When NpPN (#63) is calculated with DFT (r2SCAN), the 6d orbital population per Np atom (occupied states) is 1.8, the occupied Np 6d band centre relative to E$_F$ is -3.85 eV, the 5f orbital population per Np atom (occupied states) is 3.9, the occupied Np 5f band centre relative to E$_F$ is -1.13 eV, the 3p orbital population per P atom (occupied states) is 3.2 and the occupied P 3p band centre relative to E$_F$ is -3.82 eV.
When YCu2GaAl (Imm2) is calculated with DFT (r2SCAN), the 4p orbital population per Ga atom (occupied states) is 2.6, the occupied Ga 4p band centre relative to E$_F$ is -2.76 eV, the 3p orbital population per Al atom (occupied states) is 2.5 and the occupied Al 3p band centre relative to E$_F$ is -3.11 eV.